First-principles data

CaPdSi [P21/c] (element: H) was studied in r2SCAN meta-GGA, where its calculated band gap once filled with H equals 0.00 eV.